Simulation summary

| Formula | Symmetry | System | Theory | Remark | W_sep(with Mn) − W_sep(pure) per Mn atom for rigid cleavage [eV] | Critical stress σc for rigid cleavage, estimated at the r²SCAN peak-stress opening [GPa] | Relative change in peak traction compared with the pure crystal, estimated at the r2SCAN peak opening [%] |
|---|---|---|---|---|---|---|---|
| Al | Fm-3m | cleavage through a sheet of Mn on Al sites in the (111) plane, 3.63 Mn per nm² or 1 per 4 primitive cells of the plane, neutral cell, cut between atomic planes 2.30 Å apart | r2SCAN+rVV10 on r2SCAN geometries | not checked against measurements | 0.20 | 15.0 | 6.9 |